Simulation summary

With rev-vdW-DF2, we obtain for an ordered monolayer of the phosphonic acid C11H23O3P (R-PO(OH)2 → RPO3H* + H*, R = undec-10-enyl, H* on a surface anion) on clean α-Al2O3(0001) surface (5.11 molecules per nm², 1 per cell) (remark: not checked against measurements; protons moved, so the layer isn't quite the equation's product; includes a rearrangement of the surface) a reaction energy per molecule (from the uncoated surface and the gas, negative if favourable) of -4.18 eV and a reaction energy per area (from the uncoated surface and the gas, negative if favourable) of -21.4 eV/nm².
With HSE06 on r2SCAN geometries, we obtain for an In atom (bonded to 4 O at 2.01 to 2.06 Å) in In2O3 (amorphous) (defect-free, quenched sample 4) (remark: such values missed their lab check, which had only other elements; a learned potential made the glass) a quadrupole coupling C_Q of ¹¹⁵In of 108 MHz.
With r2SCAN+rVV10//rev-vdW-DF2, we obtain for the reaction CHCHCH* → CHCHC* + H* on Al-terminated RuAl(100) (remark: the same calculation in rev-vdW-DF2 missed its lab check) an activation barrier from the adsorbed reactant of 1.58 eV.
Calculations on the etch step (*Ge)GeCl3 → *GeCl + GeCl2(g) (GeCl2 leaving; once the site has reacted with 2 Cl2) on dimer-reconstructed Ge(100)-(2×1) surface with each dimer atom capped by one Cl (1.28 nm² cell) with HSE06-D3(BJ)//r2SCAN+rVV10 (remark: r2SCAN+rVV10 missed its lab check on barriers; includes the strain of a crowded layer) yield an activation barrier of 0.48 eV and a reverse barrier (from the adsorbed products) of 0.56 eV.